Cd2Hg3Zn3S8 (P-4), Mg substituting for Zn (site 1 of 2), 1 in 6 by SevenNet-l3i5 (machine-learned potential) => substitution energy E_sub -1.2 eV
Ba2Ag2AsSb (P-6m2), tellurium on the arsenic site, 1 in every 4 substituted by AM05 (remark: doubtful: it includes the strain energy of another functional's geometry) => substitution energy E_sub -0.2 eV